Computed values

compound	system	method	remark	site-averaged initial-state O 1s CLBE shift relative to the same sites without the defect [eV]
a-InGaZnO₄ (cooling rate 3 K/ps)	12 O atoms (those within 4 Å of the defect) at an O vacancy (charge +2; the missing O was bonded to 2 In and 2 Ga; nearest metals Ga at 2.0 Å, Ga at 2.3 Å, In at 2.5 Å, In at 2.5 Å and Ga at 3.0 Å)	r2SCAN meta-GGA	not checked against measurements; a learned potential made the glass; without the cell's charged background, about 0.2 eV higher per unit of positive charge	0.26